Calculated properties

According to r2SCAN, Ti4Pb(001) (I4/m, No. 87) has a work function of 3.6 eV.
At the r2SCAN level, the (231) surface of ScAu4 (I4/m) shows a work function of 4.6 eV.
According to r2SCAN, Y3Rh3Ga8(123) (Immm, No. 71) has a work function of 4.2 eV.
At the r2SCAN+rVV10 level, RbAu2Bi4(101) (P42/mnm, No. 136) shows a work function of 3.3 eV.
At the PBEsol level, the (103) surface of tetragonal WSi2 (I4/mmm) shows a work function of 4.6 eV. In the lab, WSi2 (I4/mmm) shows a work function of 4.7 eV (approximate mid-value of reported values).
According to r2SCAN, Mn6AlSi(010) (C2/m, No. 12) has a work function of 4.3 eV.
According to r2SCAN, the (010) surface of Y2AgS (Cmcm) has a work function of 2.6 eV.
At the PBEsol level, Cr3Si-type trimolybdenum silicide(221) shows a work function of 4.3 eV.